Simulation summary

rev-vdW-DF2 gives the decomposition step of surface-bound cyclic C(CCH2)CCHCHCH to cyclic C(CCH)CCHCHCH plus adsorbed H on Ni/Si-terminated NiSi(111) (remark: this method missed its lab check) an ETS − EIS, with the adsorbed reactant as initial state of 1.07 eV. harmonic transition-state theory on RPBE//rev-vdW-DF2 predicts that the H2O* + F* → HF* + OH* step on the (111) surface of Cu has a log10 of the reverse reaction rate per site in s⁻¹ at unit coverages and 300 °C of 12.3. harmonic transition-state theory on rev-vdW-DF2 predicts that the reaction HBr* + O* → OH* + Br* on Si-terminated hexagonal MoSi2(10-11) (remark: this method missed its lab check on barriers; the surface itself rearranges) has a log10 of the reverse reaction rate per site in s⁻¹ at unit coverages and 300 °C of 1.9. optB88-vdW//rev-vdW-DF2 predicts that AlH2(CH3)* → AlH2* + CH3* on Al-terminated RuAl(100) (remark: the same calculation in rev-vdW-DF2 missed its lab check) has an ETS − EIS, with the adsorbed reactant as initial state of 1.20 eV and a transition-state energy relative to the gas-phase reactant of -1.20 eV. ωB97X-D3(BJ) predicts that the reactant complex of the gas-phase reaction HfCpCl3 + Si(OH)(CH3)(OSiH3)2 → Hf(OSi(CH3)(OSiH3)2)Cl3 + CpH (singlet; second reactant: a molecular model of a silanol beside a methyl; surface modeled: a low-k organosilicate) has a H-C internuclear distance for the bond formed in going from reactants to products of 3.41 Å and a Mayer bond order of the H–C bond formed in the reaction of 0.00. a collision-limit estimate on ωB97M(2)//PBE0-D3(BJ) predicts that the gas-phase reaction Fe(C6H6)(dmbd) → Fe(dmbd) + C6H6 (dmbd: 2,3-dimethylbutadiene) (remark: not checked against measurements; far from the other functionals) has an upper limit of log10 k∞ (k∞ in s⁻¹) at 200 °C of -32.1, an upper limit of log10 k∞ (k∞ in s⁻¹) at 300 °C of -22.9 and an upper limit of log10 k∞ (k∞ in s⁻¹) at 400 °C of -16.5. RPBE//rev-vdW-DF2 gives the reaction Mo((CH3)3CN)2(N(CH3)2)2(g) + 5 chd(g) → Mo(s) + 5 cyclo[CH2CH2CH2CH2CHCH](g) + 2 CH3C(CH2)CH3(g) + 4 HCN(g) (chd: 1,3-cyclohexadiene) (remark: this method missed its lab check, putting depositions too far uphill) an electronic energy change of the reaction, ΔE of 0.98 eV, a thermodynamic driving force as ΔG of reaction at 200 °C, each gas at 1 bar of -2.86 eV, a thermodynamic driving force as ΔG of reaction at 300 °C, each gas at 1 bar of -3.59 eV and a thermodynamic driving force as ΔG of reaction at 400 °C, each gas at 1 bar of -4.32 eV. scalar-relativistic r²SCAN predicts that the isolated neutral Li–Mo diatomic system (best candidate found for the electronic ground state) has an E_HOMO at R = 0.8 Å of -5.05 eV, an E_HOMO at R = 0.9 Å of -4.88 eV, an E_HOMO at R = 1 Å of -4.70 eV, an E_HOMO at R = 1.1 Å of -3.51 eV, an E_HOMO at R = 1.2 Å of -3.56 eV and an E_HOMO at R = 1.3 Å of -3.59 eV.